DFT results

According to CHGNet 0.3.0 (machine-learned potential), Ta2NbW2C5 [R-3m, No. 166] (under 10 GPa) has an atomic volume of 11 Å^3/atom. According to PBE+D3(BJ), InGaSe2 [P-6m2, No. 187] has a calculated minimum vertical band gap of 0.493 eV. At the r2SCAN+rVV10 level, RbKAl2Cl8 [Cmmm] shows a directionally averaged hole effective mass (harmonic mean) of 3.122 m₀. At the HSE06@PBE level, CuPt-ordered GaAlAs2 ([1-100] axis strained uniaxially by -1.5%) shows a calculated band gap of 1.3 eV. According to GGA-PBE, Al2AsSb [P3m1] (+4.5% uniaxial strain along [1-100]) has an atomic volume of 27 Å^3/atom. According to r²SCAN, Sn2Si5Ge [P3m1, No. 156] ([11-20] axis strained uniaxially by +0.5%) has a calculated band gap of 0.0 eV. At the GGA-PBE level, Cs2CuBiBr6 [P4/mmm, No. 123] (remark: doubtful) shows a density of electronic states g(E) within roughly 0.2 eV on either side of the Fermi level of 0.204 states/eV per atom. At the MACE-MPA-0 (machine-learned potential) level, ScCrB4 [Pmmm, No. 47] shows a Voigt–Reuss–Hill shear modulus of 208.6 GPa and a Hill-averaged Young's modulus of 487.5 GPa.